1. gas-phase abstraction Rh(C2H4)2(acac) + Br → Rh(CH3C(O)CHC(CH2)O)(C2H4)2 + HBr, acac: acetylacetonate: PBE0-D3(BJ)//ωB97X-D3(BJ) (remark: the same calculation in ωB97M-V missed its lab check on activation energies; the saddle lies below the separated products) ΔH‡(298 K) relative to separated reactants on the doublet surface 7.8 kJ/mol
2. monoclinic ZrO₂ in P2₁/c, Ga–La defect pair (Ga_Zr–La_Zr), charge -1, spin 1/2, about C1 symmetry, nucleus: La with 7 O at 2.24 to 2.52 Å, part of the defect, 4.44 Å from the atom with the most spin: HSE (remark: this charge is never the stable one; the isotropic part lacks core polarization) smallest-magnitude principal value of the ¹³⁹La hyperfine tensor 64.8 MHz, intermediate-magnitude principal value of the ¹³⁹La hyperfine tensor 65.3 MHz, lanthanum-139 principal hyperfine constant Azz (largest in magnitude) 128 MHz
3. cubic Y₂O₃ in Ia-3, Ca–N defect pair (Ca_Y–N_O), charge +1, C1 symmetry: r²SCAN N-O bond distance at the defect site 1.401 angstrom, total magnetic moment (spin contribution) 1 Bohr magnetons
4. non-crystalline SiO₂ carrying 4.1 fluorine atoms per nm² of surface, Hf atom (bonded to 4 F, and to 2 O of the surface) of intact adsorbed HfF4, coverage 0.69 per nm²: PBEsol ΔSCF on r2SCAN+rVV10 geometries (remark: not checked against measurements; one small patch, and a learned potential made the glass; the surface is metastable, as it has a lower form; less sure for a transition metal in a compound) ΔEB(Hf 4f7/2) relative to Hf bound to 4 F in HfF₄(g) -1.38 eV
5. bare Ir(111), band of the Ir-F stretch of F bonded to Ir (mixed with the skeletal bend at B bonded to two F and Ir; one mode per cell) at the reacting site before the step F* + BF2* → BF3 (earlier: BF3 dissociates at its bond to F), 1.0 nm² cell: rev-vdW-DF2 (remark: not checked against measurements) IR intensity per cell with the field normal to the surface 3.7 km/mol
6. non-crystalline In₂O₃, In atom (with a share of the trapped electrons; neighbours O at 2.20, 2.22, 2.30, 2.41 and 2.42 Å; nearest metal In at 2.84 Å; 1.85 Å from the defect) at an O vacancy with one H 2.1 Å away (charge -1; as H on metal; the missing O was bonded to 3 In; the metals nearest to the vacant site are In at 1.6 Å, In at 1.8 Å, In at 2.1 Å, In at 3.6 Å and In at 3.8 Å): r²SCAN (remark: such values missed their lab check, which had only other elements; a learned potential made the glass; it may ionize in a larger cell; metals trap two of the electrons, and in HSE06 such forms are almost never as stable as charge +1) ¹¹⁵In quadrupole coupling C_Q (eQV_zz/h) -297 MHz, asymmetry parameter of the nuclear quadrupole interaction 0.40
7. Ge(100)-p(2×2) (clean, buckled dimers), C atom (bonded to 2 H and 2 C) of intact adsorbed EtCOOH, coverage 0.78 per nm²: r2SCAN+rVV10 shortest C-H bond distance 1.09 angstrom, largest bonded C–H distance 1.10 angstrom, shortest C-C bond distance 1.49 angstrom, upper end of the C–C bond-length range 1.52 angstrom, z coordinate relative to the highest non-hydrogen atom of the slab without adsorbate 3.2 angstrom
8. hafnon (HfSiO₄), La–La defect pair (La_Hf–La_Hf), charge 0, spin 1, about C1 symmetry, nucleus: O with 1 Si at 1.65 Å and 2 Hf at 2.17 to 2.29 Å, 2.26 Å from the atom with the most spin: PBEsol on HSE06 geometries (remark: the defect's images may have set the spin's place) isotropic hyperfine parameter a for ¹⁷O -15.9 MHz, ¹⁷O anisotropic hfi parameter (A∥ − a)/2 -23.1 MHz, ¹⁷O quadrupole coupling constant 3.28 MHz, Voronoi spin population of the atom 0.289 electrons
9. ordered AlSb₀.₅As₀.₅ in P-4m2, Cl-for-Sb substitution (Cl_Sb), an ordered alloy: r2SCAN+rVV10 with HSE06 band edges (remark: a further charge may be stable) max. stable charge state q 2 e, lowest charge state that is stable 0.00 e
10. protolytic elimination of HCl from TiCl₄ + CH₃SH to form Ti(CH₃S)Cl₃ in the gas phase: ωB97X-D3(BJ) singlet TS entropy relative to isolated reactants (T = 298 K, p = 1 bar) -147.8 J/(mol K), zero-point vibrational energy contribution to the enthalpy of activation from separated reactants along the singlet path -5.7 kJ/mol
11. rhombohedral perovskite LaAlO₃, La-site vacancy (V_La), net spin 4 μB at charge +1 and 3 μB at charge 0: HISS (remark: the spin is unsure) generalized coordinate change ΔQ, charge states +1/0 3.25 amu^½ Å, largest atomic displacement between the +1 and 0 charge states 0.25 angstrom
12. Ga3AlP4 in P-43m, Ba on Al's site, an ordered alloy: HSE (remark: a charge may not be stable; a further charge may be stable; not checked against measurements) max. stable charge state q 1 e
13. Al1 N1, B–C defect pair (B_Al–C_N), charge +2, Cs symmetry, local vibrational mode: the highest of 2, shared by the defect's B and C: r²SCAN proportion of the vibrational mode's kinetic energy localised on the boron of the defect 0.59, proportion of the vibrational mode's kinetic energy localised on the carbon of the defect 0.35, fractional contribution to the kinetic energy of the mode from one nitrogen atom located 1.51 Å from the defect boron 0.02, polar angle θ of the displacement relative to c (defect B) 64 deg
14. amorphous HfO₂/amorphous Al₂O₃ heterostructure, O atom (bonded to 3 Al at 1.74 to 2.01 Å; 4.7 Å from the defect's centre; 2.5 Å into the amorphous Al2O3 from the interface) at an O vacancy (charge 0; 0.1 Å into the amorphous Al2O3 from the interface) in a stack: PBEsol ΔSCF on HSE06 geometries (remark: atoms' shifts narrowly missed their lab check; one small model of the interface; a lower structure may be missing) O 1s chemical shift from the average binding energy in the bulk-like region of the amorphous Al₂O₃ in the absence of the defect -0.48 eV, O 1s binding energy shift due to initial-state effects, relative to the line averaged over the interior of the amorphous Al₂O₃ before the defect is introduced -0.50 eV, ΔBE(O 1s), final-state component, w.r.t. avg. BE inside defect-free a-Al₂O₃ 0.02 eV
15. gas-phase abstraction Ru(cymene)(chd) + OH → Ru(cyclo[C(CH(CH₂)(CH₃))CHCHC(CH₃)CHCH])(chd) + H₂O, chd: 1,3-cyclohexadiene, cymene: p-cymene: transition-state theory with Eckart tunneling on r2SCAN-D4//ωB97X-D3(BJ) (remark: not checked against measurements) log₁₀ of the rate coefficient in cm³ molecule⁻¹ s⁻¹ at 100 °C in the high-pressure limit -9.7, log₁₀ of the rate coefficient in cm³ molecule⁻¹ s⁻¹ at 200 °C in the high-pressure limit -10.3, log₁₀ of the rate coefficient in cm³ molecule⁻¹ s⁻¹ at 300 °C in the high-pressure limit -10.7, log₁₀ of the rate coefficient in cm³ molecule⁻¹ s⁻¹ at 400 °C in the high-pressure limit -11.0
16. Li and Ti co-doped wurtzite GaN (8.33% and 16.7% of cation sites, respectively), stress-free, one quasi-random Ga36Ti8Li4N48 cell: HSE (remark: not checked against measurements) vL along c at constant D 7.58 km/s
17. N1 Ta2 in P-3m1, freestanding 0.47 nm (01-11) film, 6 atomic layers, both faces Ta-terminated and cut 0.18 Å above the next N layer, 300 K, current along [11-2-3]: RPBE on rescaled r2SCAN geometries (remark: not checked against measurements) width-normalised ballistic conductance for a chemical potential shift of -0.2 eV 2.29 G₀/nm, width-normalised ballistic conductance for a chemical potential shift of -0.1 eV 2.94 G₀/nm, width-normalised ballistic conductance for a chemical potential shift of +0.1 eV 6.18 G₀/nm, width-normalised ballistic conductance for a chemical potential shift of +0.2 eV 6.68 G₀/nm
18. non-crystalline Ga₂O₃, Ga atom (bonded to 5 O; 3.83 Å from the defect) at an O vacancy (charge +2; the missing O was bonded to 3 Ga; nearest metals Ga at 1.7 Å, Ga at 2.0 Å, Ga at 2.8 Å, Ga at 3.3 Å and Ga at 3.3 Å): r²SCAN (remark: not checked against measurements; a learned potential made the glass; includes a lasting rearrangement of the glass; without the cell's charged background, about 0.2 eV higher per unit of positive charge; with the core hole its sign may differ) Ga 1s binding energy shift without final-state effects, relative to the Ga average in the defect-free film -0.34 eV, initial-state Ga 1s core-level binding energy shift relative to the same atom in the defect-free structure 0.07 eV
19. α-Al2O3 in R-3c, Mg on Al's site next to N on O's site, charge +1, spin 1/2, about C1 symmetry, nucleus: Al with 5 O at 1.85 to 1.97 Å and 1 N at 1.93 Å, 1.93 Å from the atom with the most spin: DD-PBE0 on HSE06 geometries (remark: the isotropic part lacks core polarization) isotropic component of the aluminum-27 hyperfine interaction -24.4 MHz, ²⁷Al anisotropic hyperfine constant b (A∥ = a + 2b) 0.97 MHz
20. Co1 Si2 in Fm-3m, decohesion at a (111) layer of oxygen atoms substituting for silicon, fluorite-type structure, 2.05 O per nm² or 1 per 4 primitive cells of the plane, neutral cell, cut between atomic planes 1.53 Å apart, with Si outermost on both sides: r2SCAN+rVV10 on r2SCAN geometries (remark: not checked against measurements; r2SCAN probably overstates the clean faces' magnetism) W_sep(with O) − W_sep(pure) per O atom for rigid cleavage -1.63 eV, maximum traction under rigid separation (estimated at the r2SCAN peak-traction opening) 26.6 GPa, estimated change in peak cohesive stress (σ_max − σ_max,pure)/σ_max,pure at the r2SCAN peak-traction opening -16.4 %
21. zinc-blende GaAs in F-43m, Sb on Ga's site, net spin 1 μB at charge +1 and 0 μB at charge 0: HSE (remark: such values missed their lab check) full width at half maximum of the emission band at 0 K for hole capture at charge 0 0.11 eV
22. AlI₃* + NiCl₂* → AlClI₃* + NiCl* step on the (10-11) surface of Ni₂Al₃ with Al termination: r2SCAN+rVV10//rev-vdW-DF2 (remark: this method puts whole depositions too far uphill; an adsorbate has partly split) reaction energy with each species adsorbed separately 0.47 eV
23. the reaction acac* → CH3C(CH)O* + CH3CO* on Al-terminated NiAl(100), acac: acetylacetonate: harmonic transition-state theory on optB88-vdW//rev-vdW-DF2 (remark: the same calculation in rev-vdW-DF2 missed its lab check on barriers; the barrier may be too low, as DFT didn't follow the whole path) log10 of the forward rate constant in s⁻¹ at 200 °C 9.3, log10 of the forward rate constant in s⁻¹ at 300 °C 10.1, log10 of the forward rate constant in s⁻¹ at 400 °C 10.8, log10 of the reverse rate coefficient in s⁻¹ per surface site at 300 °C, for unit coverages of the reacting species 3.8
24. Mo(110)/wz-Al₀.₆₇Sc₀.₃₃N(0001)/Mo(110) heterostructure under short-circuit conditions, 8 cation planes thick, ordered alloy with zigzag chains of the rarer cation, bcc Mo strained to fit the film, single domain, with Y in place of all the outermost cations at its top interface, at the top electrode: r2SCAN+rVV10 (remark: this method missed its lab check; an interface reacted; carriers spilled into the film in r2SCAN+rVV10, so barriers and fields reflect a pinned band edge, not the interface; includes any change in the interface's bonding) switching-induced shift of the electron injection barrier (P away from minus toward the electrode) -2.20 eV, screening length λ_eff -0.084 angstrom